Simulation summary

When the reaction O-H* + MoO2Cl2 → O-MoO2Cl* + HCl at a full inhibitor layer of HCOOH (bound by HCOOH + OH* → CHO2* + H2O; 4.1 per nm²), less one molecule per cell, on amorphous SiO2 with 4.1 OH per nm² (1.45 nm² cell, gas at 10 Pa) is calculated with transition-state theory on ωB97M-V//r2SCAN+rVV10 (remark: not checked against measurements; one patch of a glass that a learned potential made; the slab has a lower form; with estimated vibrations), the Arrhenius activation energy of the surface reaction starting from the adsorbed state at 400 °C is 1.34 eV, the log k (base 10, k in s⁻¹) for the surface reaction from the adsorbed state at 400 °C is 3.2, the log10 of the rate constant of the reverse reaction in s⁻¹ at 400 °C is 9.0, the Arrhenius activation energy for desorption of the gaseous product at 400 °C is 0.36 eV, the base-10 logarithm of the product desorption rate constant in s⁻¹ at 400 °C is 13.1 and the log10 of the reaction probability at 400 °C is -6.9.
When the reaction N-H* + HfCp(NMe2)3 → N-Hf(C5H5)(NMe2)2* + HNMe2 (HfCp(NMe2)3 = (cyclopentadienyl)tris(dimethylamido)hafnium) at a full inhibitor layer of butanoic acid (bound by nPrCOOH + NH2* → C4H7O2* + NH3; 4.3 per nm²) on amorphous Si3N4 with 4.3×10¹⁴ cm⁻² NH2 and 4.3×10¹⁴ cm⁻² NH (1.16 nm² supercell, gas pressure 10 Pa) is calculated with transition-state theory on ωB97M-V//r2SCAN+rVV10 (remark: not checked against measurements; from a constrained structure, not a true saddle; its edge-sharing tetrahedra may be unusually reactive; one patch of a glass that a learned potential made; the slab has a lower form; with estimated vibrations), the Arrhenius activation energy of the surface reaction starting from the adsorbed state at 250 °C is 5.25 eV, the log k (base 10, k in s⁻¹) for the surface reaction from the adsorbed state at 250 °C is -39.6 and the log10 of the reaction probability at 250 °C is -50.0.
We ran transition-state theory on rev-vdW-DF2//r2SCAN+rVV10 on the reaction [Cl]* + Hf(NMe2)4 → NMe2* + [Cl]Hf(NMe2)3 (Hf(NMe2)4 = tetrakis(dimethylamido)hafnium) at a full inhibitor layer of trichloro(propyl)silane (bound by Si(nPr)Cl3 → SiC3H7* + 3 Cl*; 1.3 per nm²) on bare W(110) (1.48 nm² cell, gas at 10 Pa) (remark: not checked against measurements; from a constrained structure, not a true saddle; with estimated vibrations) and found that its Arrhenius activation energy of the surface reaction starting from the adsorbed state at 250 °C is 0.61 eV, its log k (base 10, k in s⁻¹) for the surface reaction from the adsorbed state at 250 °C is 7.2 and its log10 of the reaction probability at 250 °C is -4.5.
When the reaction O-H* + AlMe3 → O-AlMe2* + CH4 (AlMe3 = trimethylaluminium) at a full inhibitor layer of acetic acid (bound by AcOH + OH* → C2H3O2* + H2O; 5.4 per nm²) on a-Al2O3 with an OH site density of 7.2 sites/nm² (1.11 nm² supercell, gas pressure 10 Pa) is calculated with transition-state theory on optB88-vdW//r2SCAN+rVV10 (remark: not checked against measurements; from a constrained structure, not a true saddle; one patch of a glass that a learned potential made; the reference layer relaxed to a lower form; the slab has a lower form; with estimated vibrations), the Arrhenius activation energy of the surface reaction starting from the adsorbed state at 250 °C is 1.27 eV, the log k (base 10, k in s⁻¹) for the surface reaction from the adsorbed state at 250 °C is 0.8, the log10 of the rate constant of the reverse reaction in s⁻¹ at 250 °C is 9.1 and the log10 of the reaction probability at 250 °C is -5.9.
We ran transition-state theory on r2SCAN+rVV10 on the reaction [C4H10O3P]H* + Hf(MeCp)2Me(OMe) → [C4H10O3P]Hf(MeCp)2(OMe)* + CH4 (Hf(MeCp)2Me(OMe) = methoxo(methyl)bis(methylcyclopentadienyl)hafnium) at a full inhibitor layer of butylphosphonic acid (bound by BuPO3H2 → PC4H10O3* + ½ H2; 5.7 per nm²) on clean Ru(0001) (1.57 nm² supercell, gas pressure 10 Pa) (remark: not checked against measurements; from a constrained structure, not a true saddle; its electronic state is in doubt; the reference layer relaxed to a lower form; with estimated vibrations) and found that its Arrhenius activation energy of the surface reaction starting from the adsorbed state at 250 °C is 6.54 eV, its lg(A/s⁻¹) for the forward reaction of the adsorbed reactant, T = 250 °C is 10.5, its log k (base 10, k in s⁻¹) for the surface reaction from the adsorbed state at 250 °C is -52.6 and its log10 of the reaction probability at 250 °C is -66.0.